The ligand transfer F* + SiCl(CH3)3 → Cl* + SiF(CH3)3, which hands Cl to a top Li atom (originally bonded to 5 F) on LiF(100) slab (1.18 nm² cell) was studied in ωB97M-V//r2SCAN+rVV10 (remark: not checked against measurements), where its E_ads of the reactant prior to reaction (more negative = stronger binding) equals -0.35 eV, its ΔE from separated reactants to adsorbed products, prior to desorption equals 0.43 eV and its overall reaction energy for the lowest-energy surface structure found, separated reactants to separated products equals -0.13 eV.